Simulation summary

crystal & space group & case & theory & shear modulus [GPa] & Young's modulus [GPa] \\
\hline
TaCoPb₂O₆ & Fm3̄m, No. 225 & - & r2SCAN+U & 106 & 269 \\
IrAlSi & F-43m & - & DFT-PBEsol & 29 & 83 \\
CaZnF4 & I41/a & - & DFT-r2SCAN & 18 & 49 \\
β-Li3PO4 & Pmn21 & - & DFT-r2SCAN & 46 & 115 \\
ZnYAsO & R3̄m, No. 166 & - & DFT-r2SCAN & 54 & 138 \\
BiYRa₂O₆ & Fm3̄m, No. 225 & - & DFT-r2SCAN & 76.4 & 190 \\
Mn₂MoB & Cmcm, No. 63 & - & DFT-r2SCAN & 132.1 & 318 \\
CoFeMnSi & F4̄3m, No. 216 & - & DFT-r2SCAN & 132.5 & 335 \\
CrMgN₂ & R3̄m, No. 166 & - & DFT-r2SCAN & 137.3 & 339 \\
MnF3 & C2/c & - & r2SCAN+U & 23 & 54 \\
NbSmO₄ & C2/c, No. 15 & - & DFT-r2SCAN & 57 & 151 \\
SrIn2O4 & Fd-3m & - & DFT-r2SCAN & 31 & 86 \\
Ir₅Mg₂SiB₂ & P4/mbm, No. 127 & - & DFT-r2SCAN & 125.6 & 324 \\
Dy2Sc3S6 & P-31c & - & DFT-r2SCAN & 48 & 120 \\
RhGaAc₂O₆ & R3̄, No. 148 & - & DFT-r2SCAN & 45 & 124 \\
Tl2Se3Cl2 & C2 & - & r2SCAN+rVV10 & 8.8 & 22.8 \\
KSi4(SeH)3Se7 & R3 & - & r2SCAN+rVV10 & 6.8 & 16.9 \\
AuReP₄ & C2/m, No. 12 & without spin polarization & DFT-r2SCAN & 82.8 & 208 \\
SnHgBa & P6₃/mmc, No. 194 & - & DFT-r2SCAN & 25 & 60 \\
BiLiO₃ & Pnma, No. 62 & - & DFT-r2SCAN & 69 & 169 \\
YbCaF₄ & P4/nmm, No. 129 & - & DFT-r2SCAN & 41 & 108 \\
TiDy₄S₆ & C2/m, No. 12 & - & DFT-r2SCAN & 47 & 116 \\
RbBrCl2 & Pnma & - & r2SCAN+rVV10 & 6.5 & 17.2 \\
VTi₂CaNaSiO₁₀ & C2, No. 5 & - & DFT-r2SCAN & 56 & 141 \\
AlYb₂Ge₂ & P4/mbm, No. 127 & - & DFT-r2SCAN & 55 & 130 \\
Be₃Mn₈B₆ & Cmmm, No. 65 & - & DFT-r2SCAN & 145.4 & 335 \\
rocksalt LaN & Fm3̄m, No. 225 & - & r2SCAN+rVV10 & 74 & 187 \\